Ca3Pt3Cu in Cmcm, neutral C interstitial, 42-atom cell by DFT (r2SCAN) -> density of states within about 0.4 eV of the Fermi level 0.379 states/eV per atom
AgInBi in Immm, (100) surface, 6.2 Å film by HSE03 -> calculated band gap 0.0 eV
CuAsO₂ in P-1, No. 2 by HSE06+D3(BJ) -> mean electron effective mass 0.91 electron masses
(101)-oriented ZnTiZr₄ surface in P4/mmm, No. 123, slab thickness = 9.0 Å by DFT (r2SCAN) -> density of states within about 0.2 eV of the Fermi level 1.335 states/eV per atom
Ag₄TeO₄S in P2₁3, No. 198, point defect Zn_Ag (3-fold site), substitution level 1/16 by hybrid DFT (HSE06) (remark: doubtful: it includes the strain energy of another functional's geometry) -> substitution energy -0.4 eV
NiRh₂Ta in I4/mmm, No. 139, point defect V_Ta×, 32-atom simulation cell, with respect to the elemental phases by SevenNet-0 (machine-learned potential) -> formation energy 2.9 eV
SnTlCl₃ in R3c, No. 161, point defect S_Cl, substitution level 1/18 by DFT (PBEsol) -> calculated widest gap near the Fermi level 1.168 eV, calculated gap between filled and empty levels 0.000 eV
Sc2Ga8Al in P4/mmm, neutral Al-on-Ga antisite (site 3 of 3), 44-atom cell, from the pure elements by DFT (PBEsol) -> formation energy 0.1 eV
GaAlSiO₅ in Cmc2₁, No. 36 by BEEF-vdW -> mean electron effective mass 0.43 electron masses
Ga₃La in C2/m, No. 12, point defect Sn_Ga (site 3 of 3), substitution level 1/24 by hybrid DFT (HSE06) -> density of states within about 0.4 eV of the Fermi level 0.243 states/eV per atom
Pd₂Co₂Ti₃As₄ in Pm, No. 6 by DFT (r2SCAN) -> lattice constant a 6.263 Å, lattice constant b 3.777 Å, lattice constant c 7.180 Å
(110)-oriented Ru₄WV₅ surface in P4/mmm, No. 123, slab thickness = 4.2 Å by DFT (r2SCAN) -> mean distance to the nearest neighbour 2.433 Å, distance between the film's outermost nuclei 2.031 Å, shortest distance between two atoms 2.396 Å
Ag₂MgSiSe₄ in I-42m, No. 121, point defect Cu_Ag, Cu doping level: 10% by r2SCAN50 -> calculated widest gap near the Fermi level 4.472 eV, calculated gap between filled and empty levels 4.472 eV
BiAg₆Mg in P-6m2, No. 187, point defect Bi_Ag× (site 2 of 2), 24-atom simulation cell, with respect to the elemental phases by hybrid DFT (HSE06) (remark: doubtful: it includes the strain energy of another functional's geometry) -> formation energy 0.5 eV
Ga3As2Sb in P-4m2, neutral Ga vacancy (site 2 of 3), 24-atom cell by DFT (r2SCAN) -> mean outward shift of the defect site's first shell of neighbours -0.370 Å, largest shift of a host atom 0.531 Å
Rb2KNaPb4Sb4 in Cm by DFT (PBEsol) -> volume 37 Å³ per atom
NbTa₁₀, (001) film, around 7 Å thick, {510} surface in the parent cubic setting, substitutional Ti on the outermost Ta sites by DFT (r2SCAN) -> density of states within about 0.2 eV of the Fermi level 1.161 states/eV per atom
Al₇InP₃As₅ in Cm, No. 8, point defect V_As× (site 3 of 5), 48-atom simulation cell by DFT (r2SCAN) -> mean outward shift of the defect site's first shell of neighbours -0.218 Å, largest shift of a host atom 0.539 Å
(10-10)-oriented GaPd₂Ba surface in P6₃/mmc, No. 194, slab thickness = 3.8 Å by HISS -> calculated band gap 0.0 eV
Ni₄Pt₄Fe₅ in P-1, No. 2 by DFT (PBEsol) -> density of states within about 0.4 eV of the Fermi level 1.072 states/eV per atom, spin polarisation near the Fermi level -41.21 %, largest spin moment on one atom 2.821 μB
(100)-oriented AuZr₂Ge₂ surface in P4/mbm, No. 127, slab thickness = 13.6 Å by DFT (r2SCAN) -> work function 3.5 eV
Ga₄PdPt₃Y₂ in C222, No. 21, point defect Zn_Ga (site 2 of 3), substitution level 1/12 by r2SCAN+rVV10 -> density of states within about 0.4 eV of the Fermi level 0.501 states/eV per atom
RuO3 in P6322, (11-20) surface, 7.1 Å film by PBEsol+DMFT -> largest lasting moment of a d shell in the paramagnet 0.241 μB, largest instantaneous moment of a d shell 1.665 μB, mass enhancement of the quasiparticles 1.147
Au₂Ca₃SrP₂ in Cm, No. 8 by DFT (PBEsol) (remark: doubtful: it relaxed to a cell whose proportions differ from the given one's by over 8%) -> volume 27 Å³ per atom